When an isolated sheet of MoWTe4 in No. 51 (1L) is calculated with LDA (VWN), the directionally averaged hole effective mass (harmonic mean) is 0.550 m0.
We ran PET-MAD-S 1.6 (machine-learned potential) on a neutral Ge vacancy in GeSi2 in C2/m (under -3% of biaxial strain in the (001) plane ({311} on the underlying cubic axes), 36-atom cell, Ge-rich) and found that its defect formation enthalpy ΔHf is 3.13 eV.
We ran RPBE on the ZnCd2SSe2 (0 1 0) surface in No. 8 (d_slab = 8.4 Å) and found that its E_vac − E_CBM is 4.06 eV.
When CuTi in No. 187 is calculated with DFT-PBEsol, the mean density of states in a window of roughly ±0.2 eV centred on EF is 1.081 states/eV per atom and the average Fermi velocity is 2.910 10⁵ m/s.